Computed values

crystal & symmetry & case & method & remark & result & measured \\
\hline
GeSi2 & P-3m1 & -2.4% uniaxial strain along [1-100] & DFT-PBEsol & - & average strain perpendicular to the loading direction 0.531 % & - \\
alpha-Ga2O3 & R-3c & +2% biaxial strain in the (0001) plane, other dimensions held & HSE06@PBE & - & theoretical direct gap Eg,dir 4.003 eV & unstrained Ga2O3 (α (corundum), R-3c): smallest direct gap = 5.3 eV \\
InNbO4 & #65 & +3.6% isotropic strain within the (010) plane & GW (G₀W₀@PBEsol) & - & theoretical direct gap Eg,dir 3.085 eV & - \\
KCo2Hg9 & #191 & uniaxially strained by -1% along [1-100] & DFT-PBE & - & average DOS within approximately ±0.4 eV of the Fermi level 0.726 states/eV per atom; DOS spin polarization near EF -46.87 %; largest atomic spin magnetic moment 1.310 μB; E(ε) − E(0) 0.201 meV atom⁻¹; axial stress under uniaxial loading (tensile positive) -0.255 GPa & - \\
ScNiP & Pnma & - & DFT-PBE & - & ΔHf -1.22 eV per atom & - \\
TaPbS2 & P63/mmc & - & DFT (r2SCAN) & doubtful & average DOS within approximately ±0.2 eV of the Fermi level 0.357 states/eV per atom & - \\
CoPdSbAs & #25 & +2.4% isotropic strain within the (001) plane & DFT-PBEsol & doubtful: the k-mesh, or the interpolation on it, may be too coarse & average DOS within approximately ±0.2 eV of the Fermi level 0.595 states/eV per atom & - \\
CaMgTe2Se8 & I-4 & at 4 GPa & DFT-PBEsol & - & lattice constant a 6.197 Å; lattice parameter c 15.01 Å; density 5.482 g/cm³; ⟨dNN⟩ 2.658 Å & - \\
Ge3Si3N8 & #5 & uniaxially strained by +2.4% along [001], zero transverse strain & DFT (LDA) & - & electron effective mass 0.37 m_0 & - \\
Ga5PAs3Sb & #8 & - & PBE+D3(BJ) & - & theoretical direct gap Eg,dir 0.219 eV & - \\
Ge2Si & #12 & at 2 GPa & DFT (LDA) & without LO-TO splitting & top zone-centre optical mode 485 cm⁻¹ & - \\
Pd2InAl3 & Fmm2 & +2% biaxial strain in the (100) plane & MACE-MPA-0 (machine-learned potential) & - & volume per atom 17.7 A^3/atom & - \\